Simulation summary

PBEsol run on BAl5N6 (#146) finished: volume = 10 Å³ per atom
LDA run on sodium lithium niobium oxide NaLiNb2O6 (#146), uniaxial strain ∥ [0001]: +1.5% finished: hole mass (harmonic mean over directions) = 2.801 m_e
HSE06@PBE run on NaLaHf2O6 (I-42m) finished: calculated band gap = 6.1 eV
PBE+D3(BJ) run on Sb2S3, two-dimensional (2D) nanosheet, at the lattice parameters of Sb2Se3 finished: ionization energy = 5.5 eV
r²SCAN+D3(BJ) run on Ag3AlGa2S3Se3 (#8) finished: mean distance from the Ag site to its 4 nearest neighbours = 2.632 Å
PBE run on titanium nickel silicide TiNiSi2 (#123), +2% (001) biaxial strain finished: volume = 13 Å³ per atom
PET-OMAD-S (machine-learned potential) run on MgZnSi2O6 (#8), biaxially strained by +1.5% in the (100) plane, cell otherwise fixed finished: energy relative to the unstrained cell = 6.002 meV/atom, mean in-plane stress, positive in tension = 6.093 GPa
PET-MAD-S 1.6 (machine-learned potential) run on Cd4SSe2Te (#6), +1% (001) biaxial strain finished: energy relative to the unstrained cell = 1.185 meV/atom, mean in-plane stress, positive in tension = 0.652 GPa
r2SCAN run on Zr7N4O8 (#2) finished: lattice constant a = 6.167 Å, lattice constant b = 6.222 Å, lattice constant c = 6.426 Å, density = 5.831 g/cm³, mean distance to the nearest neighbour = 2.101 Å
SevenNet-0 (machine-learned potential) run on ordered Zr0.5Ti0.5Si2 (#59) finished: volume = 16 Å³ per atom
HSE06 run on ScN (P63mc), on the lattice of InN finished: calculated band gap = 4.1 eV; vs lab value: unstrained ScN (Fm-3m): band gap = 0.9 eV
PET-MAD-S 1.6 (machine-learned potential) run on cesium tin sulfide Cs4SnS4 (#215) finished: shear modulus (Hill average) = 8.95 GPa, Young's modulus (Hill average) = 22.38 GPa, elastic constant C11 = 28.94 GPa, elastic constant C12 = 7.97 GPa, elastic constant C44 = 8.05 GPa, Poisson's ratio (Hill average) = 0.251
r2SCAN run on zinc-blende ZnS (F-43m) finished: formation energy = -1.0 eV per atom; vs lab value: formation enthalpy = -206 kJ/mol (zincblende, 298.15 K)
vdW-DF-cx run on ordered In0.5Al0.5P (#160), +2% (0001) biaxial strain finished: electron effective mass = 0.11 electron masses
PBE+U run on Ni3AuO4 (P42mc) finished: volume = 11 Å³ per atom
MACE-MPA-0 (machine-learned potential) run on BiFeO2S (#99) (remark: not the ground state) finished: bulk modulus = 114 GPa
PBE run on manganese iron chromium sulfide MnFeCr4S8 (#216), uniaxial strain ∥ [110]: -3% (remark: not the ground state) finished: magnetic moment = 1.5 μB per atom
TPSS run on SnGe2O6 (#5), -2% (010) biaxial strain finished: volume = 15 Å³ per atom
r2SCAN run on Al5P4As (I-4), -2.4% uniaxial strain along [001] finished: volume = 21 Å³ per atom
LDA run on SbMoN (#129) (remark: doubtful: it includes the strain energy of another functional's geometry) finished: formation energy = 0.3 eV per atom
WC run on titanium tantalum niobium carbide TiTaNbC3 (#6), +3% shear, axes [001] and [100] finished: calculated band gap = 0.0 eV
PET-OMat-S (machine-learned potential) run on MnFePt2 intermetallic (#47) finished: bulk modulus = 266 GPa
PBEsol run on tantalum vanadium oxide TaVO5 (#107) (remark: doubtful: the gap is so narrow that the bands may be crossed or inverted) finished: calculated band gap = 0.1 eV
r2SCAN run on iridium nickel silicide Ir2NiSi6 (#139) finished: density of states within about 0.2 eV of the Fermi level = 0.249 states/eV per atom